Task: estimate the r²SCAN result for orthorhombic La2PtZn5 in Cmcm.
Answer: average QTAIM atomic volume of La 22.2 Å^3, average QTAIM atomic volume of Pt 29.2 Å^3 and average QTAIM atomic volume of Zn 17.6 Å^3

Task: estimate the r²SCAN result for orthorhombic Nb3V2Mo3 in Immm.
Answer: average QTAIM atomic volume of Nb 15.5 Å^3, average QTAIM atomic volume of V 12.6 Å^3 and average QTAIM atomic volume of Mo 18.5 Å^3

Q: What does r²SCAN give for monoclinic Pd4Ag2Au3 in C2/m?
A: The average QTAIM atomic volume of Pd is 15.6 Å^3, the average QTAIM atomic volume of Ag is 15.1 Å^3 and the average QTAIM atomic volume of Au is 17.8 Å^3.

Task: estimate the r²SCAN result for hexagonal SrHg2 in P6/mmm.
Answer: average QTAIM atomic volume of Sr 20.5 Å^3 and average QTAIM atomic volume of Hg 32.7 Å^3